Simulation summary

Crystal	Symmetry	Functional	Spin contribution to the U magnetic moment [μB]	lab value
uranium tetraboride (UB₄)	P4/mbm	PBE	0.00	-
uranium trisilicide (USi₃)	Pm-3m	LDA	0.00	-
uranium nitride (UN)	Fm-3m	optB86b-vdW	1.05	ordered moment = 0.75 μB (NaCl type, for U, extrapolated to 0 K, neutron diffraction)
fluorite uranium dioxide	-	MS2	1.61	ordered moment = 1.78 μB (fluorite, single crystal, for U, 5 K, neutron diffraction)
rock-salt uranium monoxide	-	BLYP	1.68	-
uranium trialuminide (UAl₃)	Pm-3m	BEEF-vdW	2.29	-
AlB2-type uranium diboride	-	vdW-DF-cx	0.00	-
URu₂Si₂	I4/mmm	HSEsol	2.30	ordered moment = 0.03 μB (for U, approximate saturation moment)